First-principles data

At the rSCAN level, the (11-20) surface of rhombohedral Ca2NBr [R-3m, rhombohedral] (3.7 Å thick film) (remark: doubtful: it includes the strain energy of another functional's geometry) shows a surface energy of 0.66 J/m2.
At the PBEsol level, AlSiCN [P3m1] shows an elastic constant C44 of 114.0 GPa, a Poisson's ratio (Hill average) of 0.223, a longitudinal speed of sound in a polycrystal of 11.13 km/s, a transverse speed of sound in a polycrystal of 6.650 km/s and an elastic Debye temperature of 1003 K.
According to PBEsol, BaPbTa15O32 [R3] has a volume of 12.6 Å³/atom.
At the optB86b-vdW level, the (101) surface of α-cristobalite GeO2 [P41212, tetragonal] (8.2 Å thick film) shows an electron affinity of 5.18 eV.
At the HSE06 level, the (101) surface of RhCoP [P4/nmm] (9.0 Å film) shows a calculated band gap of 0.00 eV.
At the LDA level, neutral Ga_i in monoclinic In5GaP3As3 [Pm, monoclinic] (24 atoms/cell) shows a calculated gap between filled and empty levels of 0.000 eV.
According to SOGGA, a (110) film of AgZnTe2 (about 9 Å thick) has a work function of 5.24 eV.
According to HISS, the (110) surface of tetragonal EuCrO4 [I41/amd, tetragonal] (10.3 Å thick film) has an ionization potential of 7.17 eV.
At the rev-vdW-DF2 level, the (110) surface of Mg3RhCu2 [P4/mmm] (6.6 Å film) (remark: doubtful: it includes the strain energy of another functional's geometry) shows a surface energy of 1.30 J/m2.
According to PBEsol, the (11-20) surface of rhombohedral Ba2NiP [R3m, rhombohedral] (6.1 Å thick film) has a mean distance to the nearest neighbour of 2.625 Å, a distance between the film's outermost nuclei of 4.534 Å and a shortest distance between two atoms of 2.207 Å.
At the r2SCAN level, Cl_S (site 2 of 2) in a sheet of In4Se3S (1 of 4 replaced) shows a work function of 4.09 eV.
According to PBEsol, neutral As_In (site 5 of 6) in trigonal In6N4PAs [P3m1, trigonal] (supercell size: 36 atoms, reference: pure elements) has a formation energy of 2.06 eV.
At the PBEsol level, neutral V_Cu (site 1 of 2) in tetragonal Y5ScCu4 [P4/mmm, tetragonal] (supercell size: 40 atoms, reference: pure elements) shows a formation energy of 1.12 eV.
At the PBEsol level, Pt2Co3NiCu2Ru8 [I4mm] shows a volume of 12.6 Å³/atom.
At the HSE06 level, rhombohedral CsAcS2 [R-3m, rhombohedral] shows a calculated band gap of 3.59 eV.
According to PBEsol+DMFT, the (11-20) surface of hexagonal MnFe2Ni [P-6m2, hexagonal] (6.1 Å thick film) has a largest lasting moment of a d shell in the paramagnet of 3.064 μB and a largest instantaneous moment of a d shell of 3.373 μB.
According to PET-MAD-S 1.6 (machine-learned potential), monoclinic Hf2V3Mo2 [C2/m, monoclinic] has a volume of 16.3 Å³/atom.
According to SevenNet-0 (machine-learned potential), the (11-20) surface of CoCu3Al6 [P3m1] (6.1 Å film) has a surface energy of 1.05 J/m2.
According to PBEsol, neutral Zr_i in tetragonal ZrPt2Si2 [P4/nmm, tetragonal] (40 atoms/cell) has a largest shift of a host atom of 1.286 Å.
At the PBEsol level, cubic TiVRuSn [F-43m, cubic] shows a bulk modulus of 180 GPa.
According to r2SCAN, the (110) surface of monoclinic SrMg2Bi2 [C2/m, monoclinic] (9.0 Å thick film) has an ionization potential of 4.55 eV.
At the r2SCAN level, monoclinic La8Pt2Se2TeS3 [C2/m, monoclinic] shows a density of states within about 0.4 eV of the Fermi level of 0.668 states/eV per atom and an energy of mixing from La4PtSeS2 and La4PtSeTe2 in the Imma structure of 19.32 meV/atom.
At the PBEsol level, orthorhombic In3As2Sb [Pmm2, orthorhombic] shows a calculated gap between filled and empty levels of 0.000 eV.
According to PBEsol, Al_Ge in monoclinic Ti2GeO6 [C2/c, monoclinic] (1 of 4 replaced) has a lattice constant a of 11.59 Å, a lattice constant b of 12.32 Å, a lattice constant c of 5.913 Å, a mean distance from the doped site to its 4 nearest neighbours of 1.754 Å and a change in volume per atom of 0.822 %.